Simulation summary

Compound & Space group & System & Theory & Remark & Result \\
\hline
FeTi$_{3}$ & Cmcm & neutral Ti vacancy defect (14-fold site), 24 atoms per supercell & HSE12s & - & density of states within about 0.4 eV of the Fermi level 0.833 states/eV per atom \\
Pd$_{2}$PtSc$_{5}$ & Fmmm & neutral Sc-on-Pt antisite defect, 32 atoms per supercell & r²SCAN & - & mean outward shift of the defect site's first shell of neighbours 0.195 Å; largest shift of a host atom 0.208 Å \\
AuNi$_{4}$Sc & F-43m & neutral Au-on-Ni antisite defect, 24 atoms per supercell, pure elements as reference & HSE & doubtful: it includes the strain energy of another functional's geometry & formation energy 0.18 eV \\
Pd$_{5}$Co & Cmmm & - & r²SCAN & - & lowest optical phonon at the zone centre (negative if imaginary) 114.8 cm⁻¹ \\
MgNb2Ir3 & P4/mmm & (110) surface, 8.3 Å film & LDA & doubtful: it includes the strain energy of another functional's geometry & surface energy 2.87 J/m2 \\
VZrHf$_{2}$N$_{4}$ & R3m & - & r2SCAN+SOC & doubtful: it includes the strain energy of another functional's geometry & formation energy -1.68 eV/atom \\
La2Rh2Au & P4/mbm & (100) surface, 11.1 Å film & r2SCAN+D3(BJ) & - & calculated band gap 0.00 eV \\
Mg2Ta2Ir3 & R-3m & neutral Ir vacancy (14-fold site), 28-atom cell & HSE & - & density of states within about 0.4 eV of the Fermi level 0.360 states/eV per atom \\